{"compound": "Y-Cu-Zn compound Y3Cu4Zn2", "space_group": "C2/m, no. 12", "system": "(010)-oriented surface, film thickness 8.5 Å", "method": "DFT-LDA", "E_vac − E_F [eV]": 3.80}
{"compound": "Y2GeAs", "system": "(010) thin film, thickness ≈ 11 Å, indices referred to the ordered cell", "method": "optB86b-vdW", "E_vac − E_F [eV]": 4.08}
{"compound": "thorium germanide (Th2Ge)", "system": "(101) thin film, t ≈ 12 Å, outermost Ge atoms replaced with Ga", "method": "SG4", "E_vac − E_F [eV]": 3.03}
{"compound": "Pt5PdGe2Si", "space_group": "Amm2, no. 38", "system": "(010)-oriented surface, film thickness 22.8 Å", "method": "HSE12s", "E_vac − E_F [eV]": 4.96}
{"compound": "barium strontium bismuth oxide (Ba2Sr4Bi3O2)", "space_group": "I4/mmm, no. 139", "system": "(100)-oriented surface, film thickness 7.6 Å", "method": "TM", "E_vac − E_F [eV]": 2.97}
{"compound": "CaPd4Ga2Al", "space_group": "R-3m", "system": "(10-10) surface, 6.2 Å film", "method": "AM05", "E_vac − E_F [eV]": 3.60}
{"compound": "Zr4SnC2Se", "space_group": "P-6m2, no. 187", "system": "(11-20)-oriented surface, film thickness 8.5 Å", "method": "HSE03", "E_vac − E_F [eV]": 3.43}
{"compound": "hafnium molybdenum silicide (Hf2MoSi2)", "space_group": "P4/mbm, no. 127", "system": "(100)-oriented surface, film thickness 6.6 Å", "method": "DFT (PBEsol)", "E_vac − E_F [eV]": 4.18}
{"compound": "V2W", "space_group": "P63/mmc", "system": "(10-10) surface, 4.2 Å film", "method": "HSE12", "E_vac − E_F [eV]": 4.39}
{"compound": "La-Ir-In compound LaIrIn4", "space_group": "Pmma, no. 51", "system": "(001)-oriented surface, film thickness 14.9 Å", "method": "r²SCAN+SOC", "E_vac − E_F [eV]": 3.35}
{"compound": "tantalum vanadium silicide (TaVSi)", "space_group": "P4/nmm, no. 129", "system": "(100)-oriented surface, film thickness 12.3 Å", "method": "MS0", "E_vac − E_F [eV]": 4.28}
{"compound": "cobalt palladium silicide (Co2PdSi2)", "space_group": "P4/mbm, no. 127", "system": "(100)-oriented surface, film thickness 13.2 Å", "method": "vdW-DF-C09", "E_vac − E_F [eV]": 4.79}
{"compound": "titanium molybdenum carbide (Ti5MoC6)", "space_group": "C2/m, no. 12", "system": "(010)-oriented surface, film thickness 4.6 Å", "method": "WC", "E_vac − E_F [eV]": 3.59}
{"compound": "VW2GeSi5", "space_group": "Fmm2", "system": "(010) surface, 13.6 Å film", "method": "hybrid DFT (HSE06)", "E_vac − E_F [eV]": 4.28}
{"compound": "rhodium antimonide (RhSb)", "system": "(001) thin film, t ≈ 10 Å, outermost Sb atoms replaced with Bi", "method": "DFT-LDA", "E_vac − E_F [eV]": 4.49}
{"compound": "Sc-Pd-Ag compound ScPdAg", "space_group": "I4mm, no. 107", "system": "(100)-oriented surface, film thickness 8.5 Å", "method": "DFT (r2SCAN)", "E_vac − E_F [eV]": 3.68}
{"compound": "Fe2Ni3Cu", "space_group": "P4/mmm", "system": "(110) surface, 5.3 Å film", "method": "DFT (PBEsol)", "E_vac − E_F [eV]": 4.89}
{"compound": "uranium iron silicide (UFeSi)", "space_group": "Pnma, no. 62", "system": "(010)-oriented surface, film thickness 5.8 Å", "method": "DFT-LDA", "E_vac − E_F [eV]": 4.21}
{"compound": "silver copper indium selenide (Ag2CuInSe4)", "space_group": "I-42m, no. 121", "system": "(100)-oriented surface, film thickness 14.2 Å", "method": "DFT (r2SCAN)", "E_vac − E_F [eV]": 5.61}
{"compound": "ordered Ta0.5Nb0.5Mo", "space_group": "Cmm2, no. 35", "system": "(010)-oriented surface, film thickness 9.2 Å", "method": "DFT-LDA", "E_vac − E_F [eV]": 4.83}
{"compound": "magnesium zinc nitride (Mg2ZnN2)", "space_group": "I4/mmm, no. 139", "system": "(100)-oriented surface, film thickness 7.8 Å", "method": "DFT-LDA", "remark": "doubtful", "E_vac − E_F [eV]": 4.03}
{"compound": "hafnium cobalt silicide (HfCoSi)", "space_group": "Pnma, no. 62", "system": "(010)-oriented surface, film thickness 7.6 Å", "method": "DFT (r2SCAN)", "E_vac − E_F [eV]": 4.42}
{"compound": "Hf4C2SbAs", "space_group": "P-6m2, no. 187", "system": "(11-20)-oriented surface, film thickness 6.7 Å", "method": "hybrid DFT (HSE06)", "E_vac − E_F [eV]": 3.80}
{"compound": "Ti-Pt-Au-Cu compound TiPtAuCu", "space_group": "I-4m2, no. 119", "system": "(100)-oriented surface, film thickness 11.7 Å", "method": "hybrid DFT (HSE06)", "E_vac − E_F [eV]": 4.81}
{"compound": "Ni-Cu-Al compound Ni2CuAl4", "space_group": "R3m, no. 160", "system": "(11-20)-oriented surface, film thickness 6.9 Å", "method": "hybrid DFT (HSE06)", "E_vac − E_F [eV]": 4.19}
{"compound": "Ag2In3Bi", "space_group": "Fmm2", "system": "(110) surface, 7.4 Å film", "method": "DFT (r2SCAN)", "E_vac − E_F [eV]": 3.87}
{"compound": "Sc-Pt-Ga compound Sc2Pt2Ga", "space_group": "Immm, no. 71", "system": "(100)-oriented surface, film thickness 8.5 Å", "method": "hybrid DFT (HSE06)", "E_vac − E_F [eV]": 4.16}
{"compound": "Sc-Ir-Ga-Al compound Sc3IrGa2Al3", "system": "(10-10) thin film, about 12 Å thick, orientation given in the ordered crystal's axes, with tin in place of the outermost gallium", "method": "hybrid DFT (HSE06)", "E_vac − E_F [eV]": 3.76}
{"compound": "TaNbAsP", "space_group": "Cm, no. 8", "system": "(010)-oriented surface, film thickness 8.4 Å", "method": "DFT (r2SCAN)", "E_vac − E_F [eV]": 4.59}
{"compound": "CrB-type NbB", "space_group": "Cmcm, no. 63", "system": "(100)-oriented surface, film thickness 9.8 Å", "method": "DFT (PBEsol)", "E_vac − E_F [eV]": 4.04, "observed": "NbB (Cmcm): work function 3.58 eV (extrapolated to 0 K from linear high-temperature dependence)"}
{"compound": "La2O", "space_group": "P4/mmm", "system": "(110) surface, 12.8 Å film", "method": "DFT (PBEsol)", "E_vac − E_F [eV]": 2.41}
{"compound": "beryllium boride (Be4B)", "space_group": "P4/nmm, no. 129", "system": "(100)-oriented surface, film thickness 8.3 Å", "method": "DFT (PBEsol)", "E_vac − E_F [eV]": 4.99}